clean TiN(100) slab, surface Ti atom (bonded to 5 N, and to 2 C of the adsorbate; 0.3 Å above the adsorbate-free surface's top heavy atom) beside intact adsorbed RuCpEt(CO)2, adsorbed at an areal density of 0.86/nm²; PBEsol ΔSCF on r2SCAN+rVV10 geometries (remark: its lab check passed, but had no case like this; its calibration, in a metal, may not carry over); core-level Ti 2p3/2 binding energy (from the Fermi level, calibrated to one measured line) 454.88 eV